Crystal & Symmetry & System & Theory & Remark & Result & experiment \\
\hline
La2Rh2Cd & P4/mbm & (100) surface & LDA & - & E$_{surf}$ 1.08 J m⁻² & - \\
cubic BaZrO3 & Pm-3m & - & HSE06 & - & calculated E$_{gap}$ 4.69 eV & band gap = 5.33 eV (cubic perovskite) \\
hexagonal Ti$_{10}$Si$_3$As$_3$ & P$\bar{6}$2m & - & r2SCAN & - & net magnetization 0.00 μ_B/atom & - \\
monoclinic Y$_8$ZnNi$_3$F$_{32}$ & C2/m & - & r²SCAN+U & - & compression modulus 96 GPa & - \\
monoclinic Ba$_3$AgSn$_3$ & C2/m & - & r²SCAN+rVV10 & - & modulus of rigidity 18 GPa; Young modulus 46 GPa & - \\
hexagonal La$_2$Co$_2$Te & P6$_3$/mmc & - & r2SCAN & the magnetic order is undecided & maximum local magnetic moment 1.75 μ_B; magnetisation μ$_{0M}$ 0.21 T; Fermi-level spin polarization magnitude 26 %; lowest energy among non-FM spin configurations, referenced to FM 1 meV per magnetic atom & - \\
half-Heusler TiPtGe & - & (100) facet & the study of adsorption in HSE06+D4 (starting from r²SCAN+rVV10's structures) & - & adsorption energy of oxygen from HSE06 with the D4 dispersion correction -1.19 eV; adsorption energy of sulfur from HSE06 with the D4 dispersion correction -1.98 eV; E$_{ads}$(O) − E$_{ads}$(S) (HSE06+D4) 0.789 eV & - \\
rhombohedral LaGaTe$_2$ & R$\bar{3}$m & - & HSE06 & - & calculated E$_{gap}$ 0.88 eV & - \\